First-principles data

r2SCAN meta-GGA run on NiGeS [Pca2₁, orthorhombic] finished: magnetization M = 0.0 μB/atom
r2SCAN+rVV10 run on Zn₂Ga₂S₅ [C2, monoclinic] finished: magnetization M = 0.0 μB/atom